DFT results

1. cobalt disilicide (Fm-3m), fluorite structure, uniaxial tension along [111], all other stress components relaxed: r²SCAN (remark: the structure may change to another form before the highest stress; past the first instability in r2SCAN) interatomic distance for the most elongated Si–Si neighbor pair under 25% tensile strain 3.132 Å, interatomic distance for the most elongated Si–Si neighbor pair under 27.5% tensile strain 3.172 Å, interatomic distance for the most elongated Si–Si neighbor pair under 30% tensile strain 3.214 Å, interatomic distance for the most elongated Si–Si neighbor pair under 32.5% tensile strain 3.258 Å, interatomic distance for the most elongated Si–Si neighbor pair under 35% tensile strain 3.303 Å, interatomic distance for the most elongated Si–Si neighbor pair under 37.5% tensile strain 3.335 Å
2. silicon (Fd-3m), pulled along [100] under a steady isostatic pressure of 8 GPa, otherwise free to deform, stress and strain zeroed after pressurization: r²SCAN (remark: past the first instability in r2SCAN) interatomic distance for the most elongated Si–Si neighbor pair under 22.5% tensile strain 2.409 Å, interatomic distance for the most elongated Si–Si neighbor pair under 23.8% tensile strain 2.412 Å, interatomic distance for the most elongated Si–Si neighbor pair under 25% tensile strain 2.414 Å, interatomic distance for the most elongated Si–Si neighbor pair under 26.2% tensile strain 2.414 Å, interatomic distance for the most elongated Si–Si neighbor pair under 27.5% tensile strain 2.412 Å